DFT results

* Sn2PtS4Se2 (C2/m, monoclinic): HSE06+D3(BJ) volume 21 Å³/atom